First-principles data

rock-salt GeS by LDA (VWN)+SOC (remark: doubtful: so small a gap may close between the k-points) -> theoretical energy gap 0.07 eV; vs experiment: GeS (orthorhombic, Pnma): band gap = 1.8 eV
InAl2N3 (P3m1), -3% biaxial strain in the (0001) plane by PBEsol (remark: without LO-TO splitting) -> highest-frequency Γ mode without LO–TO splitting 811 cm⁻¹
TiVGe$_4$ (No. 22) by r2SCAN -> density of states within about 0.2 eV of the Fermi energy 0.408 states/eV per atom
IrTe$_2$ (No. 205) by PBEsol -> density of states within about 0.4 eV of the Fermi energy 0.656 states/eV per atom